First-principles data

r2SCAN+rVV10//rev-vdW-DF2 run on CCHCHCHO* + O* → CCHCHCO* + OH* step on the (111) surface of Pt (remark: the same calculation in rev-vdW-DF2 missed its lab check) finished: activation barrier from the separately adsorbed reactants = 1.39 eV
rev-vdW-DF2 run on reaction Rh(CH2CHCH2)3* + O* → Rh(CH2CHCH2)2* + CH2CHCH2O* on Rh(111) precovered with 5.7 CO per nm², 1.57 nm² surface supercell (remark: this method missed its lab check on clean surfaces' barriers; an adsorbed state may be short-lived; the barrier may be too low, as DFT didn't follow the whole path; DFT didn't follow the whole path) finished: activation barrier from the separately adsorbed reactants = 1.55 eV
optB88-vdW//rev-vdW-DF2 run on reaction Ti(CH3)Cl3* + Al* → Ti(CH3)Cl2* + AlCl* on Al-terminated Al3Ti(110) precovered with 17.1 Al per nm², 1.4 nm² surface supercell (remark: the same calculation in rev-vdW-DF2 missed its lab check on clean surfaces' barriers; the surface itself rearranges; the layer rearranges into a higher form than its reference, and a lower one may exist; the program warned about an electronic state; the barrier may be too low, as DFT didn't follow the whole path; DFT didn't follow the whole path) finished: activation barrier from the separately adsorbed reactants = 0.21 eV
RPBE//rev-vdW-DF2 run on Langmuir–Hinshelwood step Ir(CH2CHCH2)(CO)3* + O* → Ir(CH2CHCH)(CO)3* + OH* on the (211) surface of Ir precovered with 7.7 O per nm², 1.82 nm² surface supercell (remark: an adsorbed state may be short-lived; it may split as it lands; only an estimate, as no saddle converged) finished: activation barrier from the separately adsorbed reactants = 1.30 eV
optB88-vdW//rev-vdW-DF2 run on reaction Ru(EtCp)2* + O* → Ru(cyclo[C(CH2CH3)CCHCHCH])(EtCp)* + OH* on Ru(10-15) precovered with 5.9 O per nm², 1.69 nm² surface supercell (remark: the same calculation in rev-vdW-DF2 missed its lab check on clean surfaces' barriers; the layer rearranges into a higher form than its reference, and a lower one may exist; an adsorbate's ring lies on the surface, and has nearly left its metal; an adsorbed state may be short-lived; the search may have missed a lower arrangement of the layer) finished: activation barrier from the separately adsorbed reactants = 1.65 eV
r2SCAN+rVV10//rev-vdW-DF2 run on the reaction Zr(CH3)CpCl2* + H* → ZrCpCl2* + CH4* on Al-terminated D023-ZrAl3(110) (remark: the same calculation in rev-vdW-DF2 missed its lab check) finished: activation barrier from the separately adsorbed reactants = 0.90 eV
RPBE//rev-vdW-DF2 run on Langmuir–Hinshelwood step NH3* + I* → NH2* + HI* on the (110) surface of Mo precovered with 6.2 I per nm², 1.12 nm² surface supercell (remark: the barrier may be too high, as the path starts above the reactants' lowest state; the top lies below the separated reactants or products) finished: activation barrier from the separately adsorbed reactants = 1.54 eV, reverse activation barrier from the separately adsorbed products = -0.09 eV
optB88-vdW//rev-vdW-DF2 run on reaction Ti(CH3)2Cp2* + H* → Ti(CH3)Cp2* + CH4* on Si-terminated TiSi(210) (axes b < c < a) (remark: the same calculation in rev-vdW-DF2 missed its lab check) finished: activation barrier from the separately adsorbed reactants = 1.03 eV
rev-vdW-DF2 run on reaction Hf(CH3)2Cp2* + H* → Hf(CH3)Cp2* + CH4* on Si-terminated HfSi(210) (axes b < c < a) (remark: this method missed its lab check; the saddle is only one stage's, and another may be higher; DFT didn't follow the whole path) finished: activation barrier from the separately adsorbed reactants = 1.51 eV
optB88-vdW//rev-vdW-DF2 run on the reaction Ti(N(CH3)2)2Cl2* + SiH3* → Ti(N(CH3)2)2Cl* + SiH3Cl* on Si/Ti-terminated C54-TiSi2(131) (axes a < b < c) (remark: the same calculation in rev-vdW-DF2 missed its lab check) finished: activation barrier from the separately adsorbed reactants = 1.17 eV
optB88-vdW//rev-vdW-DF2 run on reaction SiBr* + H* → HBr* + Si* on Mo/Si-terminated tetragonal MoSi2(110) (remark: the same calculation in rev-vdW-DF2 missed its lab check; the path's real top is probably higher; only an estimate, as no saddle converged) finished: activation barrier from the separately adsorbed reactants = 1.23 eV
optB88-vdW//rev-vdW-DF2 run on reaction Sc(MeCp)3* + H* → Sc(MeCp)2* + MeCpH* on Al/Sc-terminated Al3Sc(111) precovered with 6.9 H per nm², 2.03 nm² cell, MeCpH: 1-methylcyclopentadiene (remark: the same calculation in rev-vdW-DF2 missed its lab check on clean surfaces' barriers; the surface itself rearranges; the layer rearranges into a higher form than its reference, and a lower one may exist; the search may have missed a lower arrangement of the layer; the path may rise further; the barrier may be too low, as DFT didn't follow the whole path; only an estimate, as no saddle converged) finished: activation barrier from the separately adsorbed reactants = 1.56 eV
r2SCAN+rVV10//rev-vdW-DF2 run on the reaction H2* + F* → HF* + H* on Al/Rh-terminated RhAl(110) precovered with 9.9 F per nm², 1.01 nm² cell (remark: the same calculation in rev-vdW-DF2 missed its lab check on clean surfaces' barriers; the surface itself rearranges; it may split as it lands; the layer rearranges into a lower form than its reference; the layer has a lower arrangement that the search missed; the barrier may be too high, as the path starts above the reactants' lowest state; the search may have missed a lower arrangement of the layer; may include a further rebuilding of the surface; only an estimate, as no saddle converged) finished: activation barrier from the separately adsorbed reactants = 1.54 eV